Relaxed structures from a DFT study of Co substituting for Al at the coincidence interface of Al-terminated θ-CuAl2(001) with two sheets of graphene

They can include metastable forms and reference structures, such as a clean host or a free molecule. Learned potentials proposed many of the starting structures, and made any amorphous part.

A periodic cell (Al59C80CoCu30, net moment 1.3 μB), relaxed in r2SCAN+rVV10 with the first 58 atoms held:
170
Lattice="5.9905 5.9905 0 -11.981 5.9905 0 -0.4196 -0.4196 19.7198" pbc="T T T"
C -1.664 1.918 14.944
C -3.055 2.309 14.935
C 0.729 2.502 14.941
C -0.66 2.914 14.92
C -5.859 3.106 14.927
C -7.25 3.51 14.918
C -1.061 4.307 14.917
C -2.451 4.716 14.936
C -7.655 4.902 14.927
C -9.041 5.315 14.938
C -0.06 5.302 14.94
C -5.254 5.507 14.93
C 3.722 5.499 14.941
C 2.335 5.91 14.925
C -2.864 6.102 14.932
C -4.254 6.506 14.918
C -9.45 6.704 14.92
C -10.842 7.105 14.925
C 1.934 7.302 14.92
C -8.452 7.706 14.935
C 0.545 7.71 14.938
C -4.659 7.897 14.932
C -6.044 8.309 14.936
C -2.257 8.504 14.942
C -8.843 9.097 14.944
C -6.454 9.7 14.917
C -7.846 10.1 14.92
C -5.459 10.701 14.94
C -1.261 0.516 14.996
C 1.737 3.51 14.996
C -3.456 3.708 14.985
C -4.858 4.113 14.963
C 1.332 4.911 14.953
C -6.648 5.902 14.963
C -11.84 6.102 14.953
C -0.46 6.701 14.998
C -1.862 7.109 14.981
C -7.053 7.305 14.985
C -3.652 8.898 14.981
C -4.059 10.301 14.998
Cu -1.098 0.675 17.244
Cu 1.895 3.673 17.244
Cu -3.961 3.789 17.232
Cu -6.971 6.799 17.232
Cu -0.973 6.787 17.231
Cu -3.974 9.788 17.231
Al -3.086 1.701 18.49
Al -6.033 2.825 18.484
Al -0.11 2.755 18.494
Al -7.935 4.728 18.484
Al -1.942 4.727 18.487
Al 3.975 4.66 18.494
Al -10.982 5.792 18.486
Al -4.933 5.828 18.483
Al 1.022 5.769 18.486
Al -9.06 7.675 18.49
Al -3.03 7.73 18.478
Al -6.034 8.819 18.487
Al 1.434 2.104 1.118
Al -1.553 3.221 1.091
Al -5.64 5.139 1.083
Al 0.345 5.114 1.104
Al -8.636 6.229 1.102
Al -2.652 6.232 1.1
Al 3.331 6.196 1.124
Al -4.547 8.129 1.112
Al 1.456 8.112 1.098
Al -7.537 9.22 1.11
Al -1.533 9.222 1.1
Al -5.64 11.113 1.106
Cu -0.617 1.175 2.281
Cu -3.605 4.172 2.276
Cu 2.403 4.153 2.306
Cu -6.597 7.188 2.292
Cu -0.601 7.159 2.277
Cu -3.592 10.165 2.272
Al -2.643 8.113 3.447
Al -2.661 2.139 3.454
Al -5.641 3.196 3.467
Al 0.341 3.202 3.473
Al -7.568 5.129 3.459
Al -1.583 5.128 3.468
Al 4.448 5.133 3.537
Al -4.584 6.197 3.471
Al 1.424 6.177 3.48
Al -8.682 8.073 3.487
Al -5.64 9.231 3.517
Al -10.646 6.122 3.57
Cu -0.669 1.219 4.674
Cu 2.36 4.129 4.695
Cu -3.632 4.165 4.67
Cu -6.63 7.144 4.677
Cu -0.613 7.145 4.667
Cu -3.59 10.112 4.662
Co -5.839 11.01 5.664
Al -4.554 2.09 5.837
Al 1.398 2.071 5.823
Al -1.587 3.248 5.838
Al -5.67 5.119 5.832
Al 0.333 5.109 5.842
Al -8.696 6.181 5.793
Al -2.68 6.206 5.826
Al -4.598 8.117 5.83
Al -7.507 9.246 5.848
Al -1.536 9.192 5.815
Al 3.35 6.155 5.853
Cu -0.661 1.209 7.091
Cu -3.629 4.147 7.122
Cu -6.625 7.171 7.132
Cu -0.616 7.155 7.114
Cu -3.571 10.091 7.055
Cu 2.392 4.126 7.16
Al -10.671 6.056 7.889
Al 4.536 5.093 8.022
Al -8.804 7.937 8.019
Al -5.646 9.283 8.025
Al -2.735 2.053 8.084
Al -5.733 3.274 8.066
Al 0.283 3.26 8.079
Al -7.584 5.123 8.085
Al -1.563 5.104 8.099
Al -4.55 6.219 8.088
Al 1.43 6.194 8.118
Al -2.702 8.048 8.067
C -1.213 0.542 11.614
C -2.606 0.945 11.611
C -0.21 1.545 11.609
C -3.01 2.339 11.603
C -4.404 2.744 11.605
C -0.615 2.938 11.608
C -2.007 3.342 11.604
C -7.204 3.538 11.62
C 1.782 3.537 11.61
C -8.597 3.942 11.613
C 0.389 3.942 11.61
C -4.809 4.137 11.615
C -6.201 4.541 11.622
C 2.786 4.54 11.609
C -2.412 4.735 11.603
C -3.805 5.14 11.611
C -9.001 5.334 11.603
C -0.015 5.334 11.608
C -10.395 5.739 11.603
C -1.408 5.739 11.604
C -6.605 5.933 11.613
C 2.382 5.933 11.608
C -7.998 6.337 11.602
C 0.988 6.338 11.602
C -4.209 6.533 11.616
C -5.602 6.937 11.61
C -10.799 7.132 11.605
C -1.813 7.133 11.616
C -3.206 7.536 11.62
C -8.402 7.731 11.599
C 0.583 7.731 11.606
C -9.796 8.135 11.605
C -0.81 8.136 11.615
C -6.006 8.33 11.603
C -7.399 8.735 11.602
C -3.61 8.929 11.615
C -5.003 9.334 11.606
C -7.803 10.127 11.609
C -5.407 10.726 11.61
C -6.8 11.13 11.613
Cu -1.046 0.732 19.61
Cu 1.954 3.729 19.625
Cu -4.004 3.765 19.603
Cu -6.998 6.767 19.607
Cu -1.007 6.759 19.607
Cu -3.998 9.752 19.602

A slab (Al59C80CoCu30, net moment 1.4 μB), relaxed in r2SCAN+rVV10 with the first 58 atoms held:
170
Lattice="5.9905 5.9905 0 -11.981 5.9905 0 0 0 29.23" pbc="T T F"
C -1.664 1.918 9.841
C -3.055 2.309 9.832
C 0.729 2.502 9.838
C -0.66 2.914 9.816
C -5.859 3.106 9.823
C -1.061 4.307 9.814
C -2.451 4.716 9.832
C -7.655 4.902 9.823
C 1.332 4.911 9.85
C -9.041 5.315 9.835
C -0.06 5.302 9.836
C -5.254 5.507 9.826
C 3.722 5.499 9.838
C 2.335 5.91 9.822
C -11.84 6.102 9.85
C -2.864 6.102 9.829
C -4.254 6.506 9.815
C -9.45 6.704 9.817
C -10.842 7.105 9.822
C 1.934 7.302 9.817
C -8.452 7.706 9.832
C 0.545 7.71 9.835
C -4.659 7.897 9.829
C -6.044 8.309 9.832
C -2.257 8.504 9.838
C -8.843 9.097 9.841
C -1.26 9.5 9.814
C -6.454 9.7 9.814
C -7.846 10.1 9.816
C -5.459 10.701 9.836
C 1.737 3.51 9.893
C -3.456 3.708 9.882
C -4.858 4.113 9.86
C -6.648 5.902 9.86
C 4.729 6.506 9.893
C -0.46 6.701 9.895
C -1.862 7.109 9.878
C -7.053 7.305 9.882
C -3.652 8.898 9.878
C -4.059 10.301 9.895
Cu -1.098 0.675 12.141
Cu 1.895 3.673 12.141
Cu -3.961 3.789 12.129
Cu -6.971 6.799 12.129
Cu -0.973 6.787 12.128
Cu -3.974 9.788 12.128
Al -3.086 1.701 13.387
Al -0.11 2.755 13.391
Al -7.935 4.728 13.38
Al -1.942 4.727 13.384
Al 3.975 4.66 13.391
Al -10.982 5.792 13.383
Al -4.933 5.828 13.38
Al 1.022 5.769 13.383
Al -9.06 7.675 13.387
Al -3.03 7.73 13.375
Al -6.034 8.819 13.384
Al -0.043 8.815 13.38
C 1.161 1.162 6.486
C -0.232 1.566 6.486
C 2.164 2.165 6.487
C -3.032 2.361 6.486
C -4.426 2.764 6.487
C -0.636 2.959 6.486
C -2.029 3.363 6.485
C 1.76 3.558 6.488
C 0.367 3.962 6.487
C -4.829 4.158 6.487
C 4.156 4.158 6.486
C -6.223 4.561 6.486
C 2.763 4.561 6.486
C -2.433 4.757 6.486
C -3.826 5.16 6.486
C 5.159 5.16 6.487
C -9.023 5.356 6.486
C -0.037 5.356 6.487
C -10.416 5.759 6.486
C -1.43 5.759 6.487
C -6.626 5.955 6.487
C 2.359 5.955 6.485
C -8.02 6.358 6.486
C 0.966 6.358 6.486
C -4.23 6.554 6.486
C 4.755 6.554 6.488
C -5.624 6.957 6.486
C 3.362 6.957 6.487
C -1.834 7.153 6.488
C -3.228 7.556 6.488
C -8.424 7.752 6.486
C 0.562 7.752 6.486
C -0.831 8.155 6.487
C -6.027 8.351 6.486
C -7.421 8.755 6.485
C -3.631 8.95 6.488
C -5.024 9.354 6.487
C -1.235 9.549 6.486
C -2.628 9.953 6.487
C -5.428 10.747 6.487
Cu -1.037 0.729 14.515
Cu 1.954 3.728 14.517
Cu -3.996 3.767 14.503
Cu -6.993 6.762 14.493
Cu -1.007 6.761 14.509
Cu -3.993 9.757 14.496
Al 1.017 1.689 15.716
Al -1.96 2.789 15.71
Al -6.044 4.715 15.701
Al -0.071 4.695 15.718
Al -9.046 5.815 15.693
Al -3.067 5.816 15.715
Al 2.919 5.777 15.725
Al -4.956 7.715 15.708
Al 1.043 7.696 15.7
Al -7.955 8.792 15.706
Al -1.946 8.805 15.723
Al -6.058 10.679 15.721
Cu -1.02 0.738 16.917
Cu 1.982 3.737 16.919
Cu -3.999 3.76 16.895
Cu -1.015 6.744 16.9
Cu -6.998 6.755 16.886
Cu -3.999 9.755 16.883
Al -3.03 1.701 18.089
Al -0.033 2.758 18.122
Al -7.943 4.719 18.062
Al -1.957 4.697 18.089
Al 4.057 4.661 18.105
Al -10.947 5.786 18.08
Al -4.963 5.808 18.107
Al 1.035 5.763 18.092
Al -9.008 7.71 18.086
Al -3.07 7.718 18.114
Al -0.033 8.761 18.081
Al -5.944 8.707 18.184
Cu -0.993 0.722 19.319
Cu -3.987 3.724 19.271
Cu 2.008 3.738 19.322
Cu -6.983 6.715 19.282
Cu -0.985 6.718 19.275
Cu -3.95 9.783 19.272
Co -4.755 7.616 20.311
Al -6.041 4.674 20.424
Al -9.041 5.814 20.443
Al -3.107 5.847 20.407
Al 1.06 7.666 20.44
Al -7.9 8.748 20.433
Al -1.958 8.747 20.433
Al -6.007 10.638 20.441
Al 1.039 1.712 20.508
Al -1.942 2.782 20.456
Al -0.051 4.682 20.474
Al 2.966 5.766 20.524
Cu -4.009 3.743 21.692
Cu -7.019 6.663 21.68
Cu -1.008 6.724 21.711
Cu -3.939 9.765 21.686
Cu -0.993 0.72 21.782
Cu 2.007 3.749 21.789
Al -5.885 8.606 22.487
Al -4.917 5.863 22.586
Al -3.119 7.668 22.608
Al -3.076 1.708 22.718
Al -0.154 2.88 22.706
Al 4.235 4.49 22.662
Al -7.851 4.593 22.678
Al -2.014 4.73 22.708
Al -10.858 5.82 22.698
Al 1.069 5.852 22.709
Al -9.013 7.67 22.717
Al -0.026 8.733 22.736

A slab (Al59C80CoCu30, net moment 1.2 μB), relaxed in r2SCAN+rVV10 with the first 58 atoms held:
170
Lattice="5.9905 5.9905 0 -11.981 5.9905 0 0 0 29.23" pbc="T T F"
C -1.664 1.918 9.841
C -3.055 2.309 9.832
C 0.729 2.502 9.838
C -0.66 2.914 9.816
C -5.859 3.106 9.823
C -1.061 4.307 9.814
C -2.451 4.716 9.832
C -7.655 4.902 9.823
C 1.332 4.911 9.85
C -9.041 5.315 9.835
C -0.06 5.302 9.836
C -5.254 5.507 9.826
C 3.722 5.499 9.838
C 2.335 5.91 9.822
C -11.84 6.102 9.85
C -2.864 6.102 9.829
C -4.254 6.506 9.815
C -9.45 6.704 9.817
C -10.842 7.105 9.822
C 1.934 7.302 9.817
C -8.452 7.706 9.832
C 0.545 7.71 9.835
C -4.659 7.897 9.829
C -6.044 8.309 9.832
C -2.257 8.504 9.838
C -8.843 9.097 9.841
C -1.26 9.5 9.814
C -6.454 9.7 9.814
C -7.846 10.1 9.816
C -5.459 10.701 9.836
C 1.737 3.51 9.893
C -3.456 3.708 9.882
C -4.858 4.113 9.86
C -6.648 5.902 9.86
C 4.729 6.506 9.893
C -0.46 6.701 9.895
C -1.862 7.109 9.878
C -7.053 7.305 9.882
C -3.652 8.898 9.878
C -4.059 10.301 9.895
Cu -1.098 0.675 12.141
Cu 1.895 3.673 12.141
Cu -3.961 3.789 12.129
Cu -6.971 6.799 12.129
Cu -0.973 6.787 12.128
Cu -3.974 9.788 12.128
Al -3.086 1.701 13.387
Al -0.11 2.755 13.391
Al -7.935 4.728 13.38
Al -1.942 4.727 13.384
Al 3.975 4.66 13.391
Al -10.982 5.792 13.383
Al -4.933 5.828 13.38
Al 1.022 5.769 13.383
Al -9.06 7.675 13.387
Al -3.03 7.73 13.375
Al -6.034 8.819 13.384
Al -0.043 8.815 13.38
C -0.208 1.526 6.485
C -3.008 2.32 6.485
C -4.402 2.724 6.485
C -0.612 2.919 6.484
C -2.006 3.323 6.484
C 1.784 3.518 6.486
C 0.391 3.922 6.485
C -4.806 4.117 6.486
C -6.199 4.521 6.485
C 2.787 4.521 6.485
C -2.409 4.716 6.485
C -3.803 5.12 6.485
C -8.999 5.315 6.485
C -0.013 5.315 6.485
C -10.392 5.719 6.484
C -1.407 5.719 6.486
C -6.603 5.914 6.485
C 2.383 5.914 6.484
C -7.996 6.318 6.485
C 0.99 6.318 6.484
C -4.207 6.513 6.485
C 4.779 6.513 6.486
C -5.6 6.917 6.485
C 3.386 6.917 6.485
C -10.796 7.112 6.484
C -1.81 7.112 6.487
C -3.204 7.516 6.486
C -8.4 7.712 6.485
C 0.586 7.712 6.485
C -9.793 8.115 6.485
C -0.807 8.115 6.485
C -6.004 8.31 6.485
C -7.397 8.714 6.484
C -3.607 8.91 6.487
C -5.001 9.313 6.486
C -1.211 9.509 6.484
C -2.605 9.912 6.485
C -7.801 10.108 6.484
C -5.404 10.707 6.485
C -6.798 11.11 6.485
Cu -1.042 0.729 14.506
Cu 1.952 3.728 14.509
Cu -4 3.766 14.494
Cu -6.995 6.764 14.511
Cu -1.007 6.765 14.501
Cu -3.996 9.754 14.517
Al 1.024 1.681 15.702
Al -1.966 2.798 15.695
Al -6.053 4.723 15.697
Al -0.084 4.697 15.711
Al -9.037 5.799 15.724
Al -3.064 5.819 15.696
Al 2.906 5.786 15.712
Al -4.958 7.715 15.725
Al 1.032 7.708 15.706
Al -7.956 8.787 15.707
Al -1.958 8.812 15.717
Al -6.053 10.681 15.719
Cu -1.022 0.749 16.889
Cu 1.976 3.737 16.896
Cu -4.007 3.767 16.882
Cu -7 6.756 16.932
Cu -1.021 6.762 16.893
Cu -4.004 9.753 16.936
Al -3.055 1.721 18.067
Al -0.049 2.796 18.081
Al -7.976 4.741 18.149
Al -1.962 4.731 18.082
Al 4.022 4.698 18.078
Al -10.958 5.785 18.098
Al -4.979 5.799 18.093
Al 1.003 5.774 18.075
Al -9.03 7.707 18.101
Al -3.052 7.726 18.104
Al -6.019 8.774 18.149
Al -0.062 8.804 18.072
Cu -1.014 0.771 19.262
Cu -3.994 3.766 19.256
Cu 1.984 3.757 19.282
Cu -1.01 6.764 19.28
Cu -7.002 6.76 19.356
Cu -4.002 9.753 19.361
Al 1.067 1.716 20.431
Al -1.876 2.892 20.382
Al -6.045 4.689 20.45
Al 2.928 5.818 20.394
Al -3.054 5.85 20.43
Al 1.047 7.708 20.396
Al -7.974 8.802 20.464
Al -1.964 8.775 20.472
Al -6.072 10.714 20.459
Al 0.042 4.825 20.591
Al -9.02 5.76 20.589
Al -5.001 7.741 20.59
Cu -3.965 3.801 21.647
Cu -0.978 0.807 21.656
Cu 1.982 3.778 21.738
Cu -0.999 6.762 21.742
Cu -7.021 6.746 21.854
Cu -4.019 9.739 21.861
Co 1.444 6.214 22.3
Al -0.082 2.834 22.708
Al -7.66 4.401 22.704
Al -1.943 4.702 22.706
Al -3.086 7.601 22.734
Al -9.16 7.692 22.733
Al -6.363 9.087 22.705
Al -2.917 1.863 22.755
Al -10.998 5.825 22.759
Al -4.94 5.753 22.755
Al 3.736 5.041 22.896
Al 0.272 8.506 22.898

A slab (Al60C80Cu30), relaxed in r2SCAN+rVV10 with the first 58 atoms held:
170
Lattice="5.9905 5.9905 0 -11.981 5.9905 0 0 0 29.23" pbc="T T F"
C -1.664 1.918 9.841
C -3.055 2.309 9.832
C 0.729 2.502 9.838
C -0.66 2.914 9.816
C -5.859 3.106 9.823
C -1.061 4.307 9.814
C -2.451 4.716 9.832
C -7.655 4.902 9.823
C 1.332 4.911 9.85
C -9.041 5.315 9.835
C -0.06 5.302 9.836
C -5.254 5.507 9.826
C 3.722 5.499 9.838
C 2.335 5.91 9.822
C -11.84 6.102 9.85
C -2.864 6.102 9.829
C -4.254 6.506 9.815
C -9.45 6.704 9.817
C -10.842 7.105 9.822
C 1.934 7.302 9.817
C -8.452 7.706 9.832
C 0.545 7.71 9.835
C -4.659 7.897 9.829
C -6.044 8.309 9.832
C -2.257 8.504 9.838
C -8.843 9.097 9.841
C -1.26 9.5 9.814
C -6.454 9.7 9.814
C -7.846 10.1 9.816
C -5.459 10.701 9.836
C 1.737 3.51 9.893
C -3.456 3.708 9.882
C -4.858 4.113 9.86
C -6.648 5.902 9.86
C 4.729 6.506 9.893
C -0.46 6.701 9.895
C -1.862 7.109 9.878
C -7.053 7.305 9.882
C -3.652 8.898 9.878
C -4.059 10.301 9.895
Cu -1.098 0.675 12.141
Cu 1.895 3.673 12.141
Cu -3.961 3.789 12.129
Cu -6.971 6.799 12.129
Cu -0.973 6.787 12.128
Cu -3.974 9.788 12.128
Al -3.086 1.701 13.387
Al -0.11 2.755 13.391
Al -7.935 4.728 13.38
Al -1.942 4.727 13.384
Al 3.975 4.66 13.391
Al -10.982 5.792 13.383
Al -4.933 5.828 13.38
Al 1.022 5.769 13.383
Al -9.06 7.675 13.387
Al -3.03 7.73 13.375
Al -6.034 8.819 13.384
Al -0.043 8.815 13.38
C -1.295 0.657 6.486
C 1.101 1.256 6.484
C -0.292 1.66 6.484
C 2.104 2.259 6.485
C -3.092 2.454 6.484
C -4.486 2.858 6.484
C -0.696 3.054 6.484
C -2.089 3.457 6.484
C -7.285 3.652 6.484
C 1.7 3.652 6.486
C 0.307 4.056 6.485
C -4.889 4.252 6.485
C 4.096 4.252 6.484
C -6.283 4.655 6.484
C 2.703 4.655 6.484
C -2.493 4.851 6.484
C -3.887 5.254 6.484
C 5.099 5.254 6.485
C -9.083 5.45 6.484
C -0.097 5.45 6.485
C -10.476 5.853 6.483
C -1.49 5.853 6.485
C -6.686 6.049 6.485
C 2.299 6.049 6.484
C -8.08 6.452 6.484
C 0.906 6.452 6.484
C -4.29 6.648 6.484
C -5.684 7.051 6.484
C 3.302 7.051 6.484
C -1.894 7.247 6.486
C -3.288 7.65 6.486
C -8.483 7.846 6.484
C 0.502 7.846 6.484
C -0.891 8.25 6.484
C -6.088 8.445 6.484
C -7.481 8.848 6.483
C -3.691 9.044 6.486
C -5.085 9.448 6.485
C -2.688 10.047 6.485
C -5.488 10.841 6.485
Cu -1.041 0.732 14.517
Cu 1.951 3.73 14.519
Cu -3.998 3.766 14.507
Cu -6.995 6.763 14.505
Cu -1.006 6.763 14.51
Cu -3.997 9.755 14.511
Al 1.016 1.689 15.717
Al -1.969 2.796 15.707
Al -6.048 4.716 15.697
Al -0.079 4.704 15.717
Al -9.046 5.806 15.71
Al -3.055 5.809 15.711
Al 2.907 5.788 15.717
Al -4.952 7.706 15.71
Al 1.034 7.707 15.712
Al -7.963 8.791 15.706
Al -1.954 8.804 15.716
Al -6.062 10.686 15.715
Cu -1.029 0.751 16.913
Cu 1.968 3.744 16.914
Cu -4.009 3.76 16.909
Cu -7.003 6.753 16.906
Cu -1.013 6.755 16.912
Cu -4.008 9.75 16.912
Al -3.051 1.726 18.092
Al -0.062 2.785 18.098
Al -7.972 4.724 18.097
Al -1.983 4.726 18.098
Al 4.002 4.712 18.097
Al -10.974 5.783 18.092
Al -4.978 5.786 18.09
Al 1.009 5.783 18.093
Al -9.037 7.713 18.09
Al -3.044 7.718 18.093
Al -6.037 8.779 18.096
Al -0.05 8.783 18.097
Cu -1.022 0.757 19.307
Cu -4.014 3.756 19.306
Cu 1.971 3.752 19.307
Cu -7.009 6.753 19.304
Cu -1.019 6.754 19.31
Cu -4.014 9.745 19.31
Al 1.027 1.705 20.475
Al -1.964 2.808 20.472
Al -6.067 4.706 20.468
Al -0.077 4.706 20.474
Al -9.058 5.803 20.471
Al -3.069 5.802 20.474
Al 2.921 5.802 20.47
Al -4.961 7.696 20.477
Al 1.029 7.698 20.479
Al -7.958 8.802 20.47
Al -1.967 8.8 20.48
Al -6.067 10.694 20.473
Cu -7.009 6.754 21.748
Cu -1.015 0.763 21.754
Cu -4.014 3.751 21.752
Cu 1.975 3.752 21.751
Cu -1.017 6.755 21.759
Cu -4.017 9.739 21.757
Al -3.093 1.678 22.716
Al -0.101 2.839 22.717
Al -7.944 4.694 22.727
Al -1.942 4.681 22.72
Al 4.034 4.696 22.729
Al -10.919 5.824 22.717
Al -4.946 5.813 22.723
Al 1.06 5.823 22.718
Al -9.084 7.673 22.715
Al -3.108 7.655 22.714
Al -6.109 8.839 22.709
Al -0.111 8.842 22.713
